Compound  Space group  Theory  Calculated band gap [eV]
rubidium potassium molybdenum oxide Rb3KMo2O8  P-3m1  HSE06  6.14
(NH4)2PO2NH2S  P-1  HSE06  5.35